DFT-r2SCAN run on TiSn2O6 (space group P42/mnm), at 600 K finished: κ_lat = 8.6 W m⁻¹ K⁻¹, kL (no isotope scattering) = 8.7 W m⁻¹ K⁻¹, κph with boundary scattering for 100 nm grains = 6.2 W m⁻¹ K⁻¹, phonon thermal diffusivity = 2.6 mm²/s, CV = 3.30 MJ/(m³ K), specific-heat-weighted anharmonic phonon linewidth in percent of frequency = 3.4
DFT-r2SCAN run on AgSnO(PO4) (space group C2/c), at 300 K finished: frequency at 50% cumulative lattice thermal conductivity for 100 nm grains = 92 cm-1, frequency at 90% cumulative lattice thermal conductivity for 100 nm grains = 279 cm-1
HSE06+SOC run on AgAlGeTe4 (space group I-4), holes finished: maximum power factor divided by relaxation time at 300 K = 7.0 ×10¹⁰ W/(m K² s), maximum power factor divided by relaxation time at 600 K = 23 ×10¹⁰ W/(m K² s), maximum power factor divided by relaxation time at 900 K = 37 ×10¹⁰ W/(m K² s)
DFT-r2SCAN run on orthorhombic IrSbS (space group Pca2₁) (remark: without LO-TO splitting) finished: highest optical phonon frequency at Γ = 365 cm-1
r²SCAN+rVV10 run on triclinic Ag₃(CO₃)₂ (space group P1̄) finished: mean phonon frequency = 474 cm-1, Debye temperature θD from the average phonon frequency = 909 K, widest gap in the phonon density of states = 310 cm-1, phonon zero-point energy EZP = 88.2 meV/atom, cV(298 K) = 0.422 J/(g K)
DFT-r2SCAN run on cubic perovskite potassium magnesium hydride finished: ion-clamped dielectric constant = 3.29, ionic dielectric constant = 5.17, optical index n = 1.82, birefringence magnitude = 0.000, normal-incidence reflectivity from ε∞ = 0.084, electronic polarizability = 6.58 Å³ per formula unit
r²SCAN+rVV10 run on BaInP (space group Pnma), at 600 K finished: percentage ratio of third-order to harmonic forces under classical thermal sampling = 30, four-phonon scattering as a percentage of all scattering of heat-carrying phonons = 10, percentage of κ_lat carried by phonon coherences = 7
DFT-r2SCAN run on trigonal Pt₂In₃ (space group P3̄m1), 4f core orbital of platinum, reference: platinum, in space group 225 finished: binding energy EB (EF = 0) = 71.93 eV, core-level shift = 0.86 eV, initial-state term of the binding energy shift ΔEB = 0.08 eV, final-state part of the XPS binding energy shift = 0.78 eV
r²SCAN+U run on tetragonal ZnNi₂O₄ (space group I4₁/a), for T = 600 K finished: intragrain lattice thermal conductivity along a for a grain size of 100 nm = 6.2 W m⁻¹ K⁻¹, b-axis κph within one 100 nm crystallite = 6.2 W m⁻¹ K⁻¹, lattice contribution to the thermal conductivity along c within one grain of size 100 nm = 6.8 W m⁻¹ K⁻¹
DFT-r2SCAN run on CaB2O4 (space group Pbcn) finished: rms atomic displacement of calcium per Cartesian direction at 0 K = 0.049 angstrom, rms atomic displacement of boron per Cartesian direction at 0 K = 0.055 angstrom, rms atomic displacement of oxygen per Cartesian direction at 0 K = 0.061 angstrom
DFT-r2SCAN run on rhombohedral SrAl₂As₂O₇ (space group R32) finished: stiffness coefficient c11 = 143 GPa, stiffness coefficient c12 = 67.9 GPa, stiffness coefficient c13 = 35.1 GPa, stiffness coefficient c33 = 106 GPa, stiffness coefficient c44 = 15.9 GPa, stiffness coefficient c14 = 4.7 GPa
DFT-r2SCAN run on orthorhombic Na₂Zn₂Si₂O₇ (space group Ama2), for T = 300 K finished: phonon frequency at which cumulative κ_lat reaches 50% of the total = 57 cm-1, phonon frequency at which cumulative κ_lat reaches 90% of the total = 110 cm-1
r²SCAN+SOC run on tetragonal Mg₂CdZn₂S₅ (space group I4̄m2), free carriers (electrons) finished: S at carrier concentration 1e+18 cm⁻³ and T = 600 K = -397 μV/K, S at carrier concentration 1e+19 cm⁻³ and T = 600 K = -208 μV/K, S at carrier concentration 1e+20 cm⁻³ and T = 600 K = -67 μV/K
HSE06+SOC run on orthorhombic HgCdSe₂ (space group Pmn2₁) finished: ni at 300 K = 4.3e+13 per cm³, ni at 600 K = 3.5e+16 per cm³, ni at 900 K = 4.5e+17 per cm³
DFT-r2SCAN run on cubic NiGaCr₄S₈ (space group F4̄3m) finished: first-neighbor distance r(Ni–S) = 2.23 angstrom, first-neighbor distance r(Ga–S) = 2.30 angstrom, first-neighbor distance r(Cr–S) = 2.37 angstrom
r²SCAN and HSE06 run on orthorhombic Gd₃GaO₆ (space group Cmc2₁) finished: stiffness coefficient c11 = 246 GPa, stiffness coefficient c12 = 82.8 GPa, stiffness coefficient c13 = 94.9 GPa, stiffness coefficient c22 = 236 GPa, stiffness coefficient c23 = 94.1 GPa, stiffness coefficient c33 = 289 GPa
DFT-r2SCAN run on monoclinic SbO₂F (space group C2/c) finished: cV(298 K) = 0.438 J/(g K)
r²SCAN+rVV10 run on BaCu2SnSeS3 (space group P1) finished: ω_max = 375 cm-1, frequency of the highest longitudinal optical (LO) mode at the Γ point = 375 cm-1, mean phonon frequency = 165 cm-1, Debye temperature θD from the average phonon frequency = 317 K, widest gap in the phonon density of states = 38 cm-1, phonon zero-point energy EZP = 30.7 meV/atom
r²SCAN+SOC run on rhombohedral InAlO₂ (space group R3̄m), free carriers (electrons) (remark: The undoped crystal's own electrons and holes change the coefficient by 10 μV/K or more up to 10¹⁸ per cm³ at 300 K, up to 10¹⁹ at 600 K and up to 10²⁰ at 900 K, and the second set's often at heavier doping and lower temperature too. Those values, of which some even have their sign reversed, hang on the gap, and on giving electrons and holes the same relaxation time. r2SCAN usually makes a gap too narrow. HSE06 gives these bands a gap of 0.38 eV) finished: maximum power factor divided by relaxation time at 300 K = 30 ×10¹⁰ W/(m K² s), maximum power factor divided by relaxation time at 600 K = 82 ×10¹⁰ W/(m K² s), maximum power factor divided by relaxation time at 900 K = 150 ×10¹⁰ W/(m K² s)
DFT-r2SCAN run on double perovskite strontium aluminum niobate finished: rms atomic displacement of strontium per Cartesian direction at 0 K = 0.040 angstrom, rms atomic displacement of aluminum per Cartesian direction at 0 K = 0.042 angstrom, rms atomic displacement of niobium per Cartesian direction at 0 K = 0.030 angstrom, rms atomic displacement of oxygen per Cartesian direction at 0 K = 0.057 angstrom
DFT-r2SCAN run on beta-sodium gallate, for T = 600 K finished: κph ∥ a = 3.9 W m⁻¹ K⁻¹, κph ∥ b = 5.0 W m⁻¹ K⁻¹, phonon thermal conductivity parallel to c = 4.7 W m⁻¹ K⁻¹
DFT-r2SCAN run on monoclinic lutetium metaphosphate (space group Cc) finished: band center of the strongest IR absorption = 1085 cm-1, integrated intensity of the strongest infrared absorption band = 1541 km/mol, total integrated IR intensity = 10846 km/mol, highest polar LO phonon frequency = 1332 cm-1
DFT-r2SCAN run on cubic Mg₆GeO₈ (space group Fm3̄m) finished: dE_g/dT at 300 K = -0.83 meV/K, zero-point renormalisation (ZPR) of Eg = -709 meV, band gap renormalization at 300 K = -816 meV, ΔEg (0 K → 300 K) = -107 meV, orientationally averaged clamped-ion permittivity = 3.00
DFT-r2SCAN run on MgGaAlTe3Se (space group P1) finished: lattice dilation term of the bandgap temperature coefficient at 300 K = 0.04 meV/K, lattice expansion contribution to the zero-point renormalization of the band gap = 8 meV, band gap shift at 300 K due to zero-point and thermal lattice expansion = 14 meV